Calculated properties

Within r²SCAN, SnInTlMgS₄ (space group I222) (remark: doubtful: the cell and its end members may not have kept one structure) is found to have an energy of mixing from MgTl2SnS4 and MgIn2SnS4 in the I-42m structure of 1.748 meV/atom.